Calculated properties

| Compound | Case | Theory | Remark | Total electron impact ionisation cross-section at 12 eV [Å²] | Total electron impact ionisation cross-section at 15 eV [Å²] | Total electron impact ionisation cross-section at 20 eV [Å²] | Total electron impact ionisation cross-section at 30 eV [Å²] | Total electron impact ionisation cross-section at 50 eV [Å²] | Total electron impact ionisation cross-section at 70 eV [Å²] |
|---|---|---|---|---|---|---|---|---|---|
| gaseous InF3(PMe3) | name: trifluoro(trimethylphosphine)indium | binary-encounter-Bethe (BEB) theory on G0W0 levels//ωB97X-D3(BJ) | not checked against measurements | 0.0890 | 1.16 | 4.92 | 11.2 | 17.2 | 19.1 |
| gaseous HNCO | name: isocyanic acid | binary-encounter-Bethe (BEB) theory on G0W0 levels//ωB97X-D3(BJ) | not checked against measurements | 0.0140 | 0.358 | 1.19 | 2.77 | 4.36 | 4.90 |
| gaseous AuCl(PF3) | name: chloro(trifluorophosphine)gold | binary-encounter-Bethe (BEB) theory on G0W0 levels//ωB97X-D3(BJ) | not checked against measurements | 0.491 | 2.09 | 4.87 | 9.47 | 13.6 | 14.9 |
| gaseous B(SiH3)Cl2 | name: dichloro(silyl)borane | binary-encounter-Bethe (BEB) theory on G0W0 levels//ωB97X-D3(BJ) | not checked against measurements | 0.158 | 1.69 | 5.04 | 9.50 | 12.7 | 13.0 |
| gaseous Mo(tBu)F5 | name: (tert-butyl)pentafluoromolybdenum | binary-encounter-Bethe (BEB) theory on G0W0 levels//ωB97X-D3(BJ) | not checked against measurements | 0.131 | 0.924 | 4.73 | 11.4 | 18.0 | 20.3 |
| gaseous TaCl4I | name: tetrachloroiodotantalum | binary-encounter-Bethe (BEB) theory on G0W0 levels//ωB97X-D3(BJ) | not checked against measurements | 0.765 | 4.06 | 10.1 | 17.5 | 22.6 | 23.2 |
| gaseous PO(OMe) | name: methoxooxophosphorus | binary-encounter-Bethe (BEB) theory on G0W0 levels//ωB97X-D3(BJ) | not checked against measurements | 0.0867 | 0.801 | 2.59 | 5.49 | 8.16 | 8.92 |
| gaseous WOCl4(OMe2) | name: tetrachloro(dimethyl ether)oxotungsten | binary-encounter-Bethe (BEB) theory on G0W0 levels//ωB97X-D3(BJ) | not checked against measurements | 0.437 | 3.36 | 9.72 | 18.6 | 25.9 | 27.4 |
| gaseous IrO2Br | name: bromodioxoiridium | binary-encounter-Bethe (BEB) theory on G0W0 levels//ωB97X-D3(BJ) | not checked against measurements | 0.302 | 1.57 | 4.22 | 7.91 | 11.1 | 11.9 |
| gaseous HfCl3(OtBu) | name: (tert-butoxo)trichlorohafnium | binary-encounter-Bethe (BEB) theory on G0W0 levels//ωB97X-D3(BJ) | not checked against measurements | 0.167 | 3.08 | 9.45 | 18.2 | 25.3 | 26.8 |
| gaseous InF3(py) | name: trifluoro(pyridine)indium | binary-encounter-Bethe (BEB) theory on G0W0 levels//ωB97X-D3(BJ) | not checked against measurements | 0.0931 | 1.29 | 4.77 | 10.7 | 16.9 | 19.0 |
| gaseous NiBr2 | name: nickel dibromide | binary-encounter-Bethe (BEB) theory on G0W0 levels//ωB97X-D3(BJ) | not checked against measurements | 0.374 | 2.21 | 4.91 | 8.22 | 10.7 | 11.2 |